Relaxed structures from a DFT study of HfCp(NMe2)3 adsorbed on Si(111), with one H on each top Si atom

They can include metastable forms and reference structures, such as a clean host or a free molecule. Learned potentials proposed many of the starting structures, and made any amorphous part.

A slab (C11H41HfN3Si54), relaxed in r2SCAN+rVV10 with the first 27 atoms held:
110
Lattice="11.531 0 0 -5.7655 9.9862 0 0 0 34" pbc="T T F"
H 1.922 1.11 5
H 5.766 1.11 5
H 9.609 1.11 5
H 0 4.438 5
H 3.844 4.438 5
H 7.687 4.438 5
H -1.922 7.767 5
H 1.922 7.767 5
H 5.766 7.767 5
Si 1.922 1.11 6.496
Si 5.766 1.11 6.496
Si 9.609 1.11 6.496
Si 0 4.438 6.496
Si 3.844 4.438 6.496
Si 7.687 4.438 6.496
Si -1.922 7.767 6.496
Si 1.922 7.767 6.496
Si 5.766 7.767 6.496
Si 0 0 7.28
Si 3.844 0 7.28
Si 7.687 0 7.28
Si -1.922 3.329 7.28
Si 1.922 3.329 7.28
Si 5.766 3.329 7.28
Si -3.844 6.657 7.28
Si 0 6.657 7.28
Si 3.844 6.657 7.28
Si 0 0 9.632
Si 3.837 0.001 9.624
Si 7.693 0.002 9.625
Si -1.921 3.333 9.63
Si 1.919 3.332 9.629
Si 5.766 3.33 9.629
Si -3.845 6.659 9.633
Si -0.003 6.658 9.628
Si 3.844 6.658 9.632
Si -0.001 2.22 10.417
Si 3.843 2.219 10.406
Si 7.689 2.219 10.412
Si 5.765 5.547 10.424
Si -1.923 5.551 10.425
Si 1.92 5.55 10.417
Si -3.845 8.877 10.426
Si 0 8.884 10.39
Si 3.845 8.876 10.425
Si -0.001 8.89 12.728
Si -0.001 2.223 12.769
Si 3.843 2.216 12.752
Si 7.689 2.219 12.761
Si 5.765 5.544 12.779
Si -1.923 5.555 12.781
Si 1.914 5.556 12.768
Si -3.842 8.877 12.783
Si 3.842 8.873 12.782
Si 1.923 1.116 13.53
Si 5.766 1.112 13.519
Si 9.61 1.111 13.532
Si -0.001 4.44 13.536
Si 3.833 4.43 13.516
Si 7.69 4.431 13.535
Si -1.902 7.783 13.524
Si 1.899 7.78 13.519
Si 5.768 7.763 13.543
H 1.935 1.14 15.026
H 5.761 1.1 15.015
H 9.605 1.124 15.029
H 0.007 4.438 15.033
H 3.814 4.391 15.01
H 7.69 4.395 15.028
H 5.769 7.745 15.038
H -1.834 7.824 15.014
H 1.838 7.803 15.009
H 3.839 6.506 15.978
H -3.596 6.735 16.048
H -4.381 9.124 16.431
H 5.49 4.704 16.709
H 4.304 9.042 16.709
C 3.562 6.951 16.922
C -3.588 6.654 17.149
C 3.807 8.294 17.309
H 6.46 3.426 17.439
H 7.803 5.603 17.408
H 4.69 3.356 17.54
H -2.58 6.954 17.477
C -4.354 8.879 17.507
C 5.555 4.038 17.577
N 6.922 7.477 17.756
H -3.359 9.176 17.876
H 2.582 5.266 17.996
C 2.895 6.299 17.983
H -5.091 9.511 18.011
C 3.307 8.464 18.616
Hf 5.254 6.797 18.744
N 5.609 4.794 18.81
C 2.751 7.229 19.038
H 3.357 9.37 19.202
H 6.647 3.325 19.915
H 4.885 3.22 20.026
C 5.728 3.926 19.961
H 2.296 7.028 19.996
H 7.493 6.677 20.379
N 5.522 7.381 20.68
H 5.748 4.513 20.88
C 6.886 7.168 21.145
H -4.152 8.117 21.403
H 3.72 8.203 21.379
C 4.737 8.011 21.715
H 6.904 6.532 22.043
H 5.178 8.97 22.027
H 4.68 7.38 22.615

A slab (C11H41HfN3Si54), relaxed in r2SCAN+rVV10 with the first 27 atoms held:
110
Lattice="11.531 0 0 -5.7655 9.9862 0 0 0 34" pbc="T T F"
H 1.922 1.11 5
H 5.766 1.11 5
H 9.609 1.11 5
H 0 4.438 5
H 3.844 4.438 5
H 7.687 4.438 5
H -1.922 7.767 5
H 1.922 7.767 5
H 5.766 7.767 5
Si 1.922 1.11 6.496
Si 5.766 1.11 6.496
Si 9.609 1.11 6.496
Si 0 4.438 6.496
Si 3.844 4.438 6.496
Si 7.687 4.438 6.496
Si -1.922 7.767 6.496
Si 1.922 7.767 6.496
Si 5.766 7.767 6.496
Si 0 0 7.28
Si 3.844 0 7.28
Si 7.687 0 7.28
Si -1.922 3.329 7.28
Si 1.922 3.329 7.28
Si 5.766 3.329 7.28
Si -3.844 6.657 7.28
Si 0 6.657 7.28
Si 3.844 6.657 7.28
Si 0.001 -0.001 9.628
Si 3.842 0.005 9.628
Si 7.688 -0.001 9.627
Si 1.924 3.329 9.632
Si 5.766 3.33 9.633
Si 9.609 3.326 9.629
Si 0.002 6.656 9.624
Si 3.847 6.655 9.633
Si 7.685 6.655 9.63
Si 0.001 2.218 10.414
Si 3.846 2.222 10.429
Si 7.687 2.216 10.418
Si -1.919 5.548 10.405
Si 1.922 5.548 10.417
Si 5.767 5.546 10.434
Si -3.842 8.875 10.411
Si -0.003 8.875 10.401
Si 3.845 8.876 10.413
Si -0.005 8.874 12.744
Si 0.002 2.215 12.765
Si 3.848 2.223 12.787
Si 7.689 2.212 12.771
Si -1.917 5.548 12.751
Si 5.77 5.544 12.796
Si 1.922 5.553 12.769
Si -3.84 8.874 12.76
Si 3.843 8.876 12.763
Si 1.923 1.104 13.525
Si 5.769 1.094 13.53
Si 9.613 1.106 13.531
Si -0.001 4.436 13.52
Si 7.708 4.431 13.528
Si -1.918 7.763 13.522
Si 1.914 7.777 13.519
Si 5.768 7.774 13.529
Si 3.836 4.445 13.552
H 5.782 1.037 15.023
H 1.913 1.089 15.02
H 9.616 1.104 15.028
H -0.024 4.429 15.017
H 7.775 4.422 15.019
H 3.796 4.47 15.049
H -1.912 7.762 15.018
H 1.894 7.804 15.011
H 5.772 7.805 15.026
H 5.635 3.315 15.929
H 6.175 5.714 16.318
H 1.657 5.476 16.361
H 3.861 6.981 16.568
H 1.67 3.239 16.898
C 5.601 3.175 17.022
H 4.875 2.389 17.238
H 2.006 1.556 17.302
H 6.599 2.817 17.322
C 1.997 5.976 17.256
C 6.191 5.452 17.389
C 3.157 6.779 17.362
H 7.222 5.148 17.628
C 1.693 2.523 17.722
N 5.249 4.401 17.702
H 5.979 6.361 17.957
H 0.663 2.395 18.092
C 1.36 5.954 18.518
C 3.24 7.252 18.69
N 2.599 2.947 18.769
Hf 3.585 4.732 18.834
H 0.454 5.419 18.762
H 4.016 7.884 19.096
H 3.033 0.977 19.398
C 2.129 6.74 19.406
C 2.671 1.933 19.805
H 1.682 1.738 20.248
H 6.405 4.586 20.211
H 1.91 6.924 20.447
H 3.35 2.24 20.6
N 4.376 4.707 20.71
C 5.771 4.698 21.091
H 2.462 4.769 21.586
H 6.06 5.625 21.611
H 5.991 3.865 21.776
C 3.517 4.827 21.869
H 3.67 5.775 22.408
H 3.702 4.012 22.585
